Task: estimate the DFT-PBEsol result for a neutral Hf vacancy (Vac_Hf) in a sheet of HfVS2Se2 (36-atom host supercell) (remark: doubtful).
Answer: vacuum work function 5.67 eV

Task: estimate the DFT-PBEsol result for Pb2GeTe2Se in C2/c.
Answer: calculated energy gap 0.28 eV

Task: estimate the r2SCAN+D3(BJ) result for In3Ga3STe5 in Cm, No. 8.
Answer: unit-cell edge length a 17.73 Å, b lattice parameter 4.121 Å, unit-cell edge length c 10.61 Å, density 5.400 g/cm3, average nearest-neighbor distance 2.597 Å and conventional unit-cell parameter β 103.9 deg

Q: What does PET-MAD-S 1.6 (machine-learned potential) give for Sb replacing Sn (SbSn) in Y4CSn2 in I4/mmm, No. 139 (1 out of 10)?
A: The ΔE_sub is -1.05 eV.